Compound  Symmetry  Case  Theory  Remark  Result
(0001)-oriented WCoP2 surface  P63/mmc  terminated by a half-occupied layer of Co over P  r2SCAN  -  electron work function 4.20 eV
(001)-oriented LaSc3(BO3)4 surface  C2/c  terminated by O over O and B and, on the other side, terminated by 2 O over Sc  r2SCAN  -  mean E_surf 0.92 J/m²; energy of occupied surface states above the valence band maximum 0.71 eV; azimuthally averaged mean surface stress (tensile > 0) 1.3 N/m
SrCuSeF  P4/nmm  Sr-site vacancy, growth conditions most conducive to defect formation  r²SCAN with HSE06 band edges  further charges may be stable  formation energy at the VBM for charge state -2 2.47 eV
HgCd5O6  C2/m  neutral Cd-site vacancy, 2d position, fractional coordinates 0, 0.5, 0.5, Cd-rich chemical potential  r2SCAN  -  formation energy before relaxation 5.26 eV
Cu2MgSiSe2S2  Fmm2  Cu-site vacancy, growth conditions most conducive to defect formation  r²SCAN with HSE06 band edges  -  formation energy at the VBM for charge state 0 1.14 eV; formation energy at the VBM for charge state -1 1.28 eV
PtVTe4  C2/m  -  r²SCAN+rVV10  -  exfoliation energy (E_exf) 24.3 meV/Å^2; exfoliation energy 104 meV per atom; exfoliation energy from a more stable stacking 25.5 meV/Å^2; N(E_F) of the monolayer 0.33 per eV per atom; monolayer WF 5.07 eV
Cu2MgTiS4  I-42m  Pr on the Cu site  r²SCAN with HSE06 band edges  further charges may be stable  number of unpaired electrons outside 4f shells in charge state +2 0.00; number of unpaired electrons outside 4f shells in charge state +1 1; number of unpaired electrons outside 4f shells in charge state 0 2
NbGe2  P6222  dilute Ga solute  r2SCAN  it replaces Ge; with a chemical potential of -0.07 eV for the replaced atom  E_sol relative to the pure solute element -0.26 eV
Ca2Zr3O8  C2/m  F on O's site, site 4i at 0.4 0 0.57  r²SCAN with HSE06 band edges  further charges may be stable  unpaired-electron count n_unp at a net charge of +1 0.00; unpaired-electron count n_unp at a net charge of 0 1
(10-11)-oriented NiCu surface  R-3m  terminated by Cu over Ni  r2SCAN  -  scalar surface stress ½ Tr f (positive if tensile) 1.5 N/m
CaGa2Se4  Fddd  interstitial H atom  DD-RSH-CAM  -  (+1/-1) thermodynamic transition level above the valence band edge 2.24 eV; (+1/-1) thermodynamic transition level below the conduction band edge 1.29 eV
ordered Ga0.2Al0.8P  Imm2  Al-site vacancy, Wyckoff 4d, x = 0, y = 0.4, z = 0  r²SCAN with HSE06 band edges  further charges may be stable  PL band width W(300 K) for electron capture by the +3 state 0.32 eV
MgAl2S4  Pnma  Si on Al's site, site 4c at 0.41 0.25 0.91  HSE06  -  (+1/-1) thermodynamic transition level above the valence band edge 3.19 eV; (+1/-1) thermodynamic transition level below the conduction band edge 0.87 eV
(110)-oriented In4GeS4 surface  Pa-3  terminated by a half-occupied layer of In2Ge2S2 over In, from the bulk band edges  HSE06  -  ionisation energy 6.31 eV
BiGaTe  Cm  interstitial H atom  r²SCAN+rVV10 with HSE06 band edges  -  (+1/-1) thermodynamic transition level above the valence band edge 0.79 eV; (+1/-1) thermodynamic transition level below the conduction band edge 0.70 eV
Mg7Al22O40  Cm  Al_Mg + Mg_Al antisite pair, charge: 0  r2SCAN  -  formation energy of a close antisite pair -0.95 eV
BiCuOSe  P4/nmm  Ni on the Cu site, growth conditions most conducive to defect formation  r²SCAN with HSE06 band edges  -  formation energy with the Fermi level at midgap 0.43 eV
(01-15)-oriented AuGaO2 surface  R-3m  terminated by a half-occupied layer of Au over O  r2SCAN  -  electron work function 5.15 eV
Li2CdSnS4  Pmn21  Li on Sn's site  r²SCAN with HSE06 band edges  -  PL band width W(300 K) for electron capture by the 0 state 0.40 eV
La4Al2O9  P21/c  Al-site vacancy, Wyck. 4e, frac. coords [0.15, 0.19, 0.62]  HSE06  -  (0/-1) thermodynamic transition level above the valence band edge 2.06 eV; (0/-1) thermodynamic transition level below the conduction band edge 3.66 eV; (-1/-3) thermodynamic transition level above the valence band edge 2.41 eV; (-1/-3) thermodynamic transition level below the conduction band edge 3.31 eV
LaAg(SeO4)2  P-1  (010) surface, ending in O over O and AgO, from the bulk band edges  r2SCAN  -  electron affinity 4.16 eV
(001)-oriented TaNb2B4 surface  Immm  terminated by Nb over B  r2SCAN  -  surface energy per unit area 3.20 J/m²
wurtzite BeO  -  F on the O site  PBE0  -  metastable (+1/0) thermodynamic transition level above the valence band edge 8.62 eV; metastable (0/-1) thermodynamic transition level above the valence band edge 7.77 eV; metastable (-1/-2) thermodynamic transition level above the valence band edge 9.81 eV
Au3NbTe4  P-43m  Sb on Te's site  r²SCAN+rVV10 with HSE06 band edges  -  unpaired-electron count n_unp at a net charge of 0 1; unpaired-electron count n_unp at a net charge of -1 0.00